Computed values

At the DD-PBE0 on HSE06 geometries level, the indium-lithium pair (In_Ga–Li_Ga) in hexagonal gallium(III) nitride (charge -1, spin 1/2, about Cs symmetry, nucleus: Ga with 4 N at 1.88 to 1.97 Å, 3.85 Å from the atom with the most spin, mean of 2 alike) (remark: the isotropic part lacks core polarization) shows an isotropic hyperfine parameter a(⁶⁹Ga) of -10.3 MHz and a dipolar hyperfine coupling T(⁶⁹Ga) (A∥ = A_iso + 2T) of 0.32 MHz.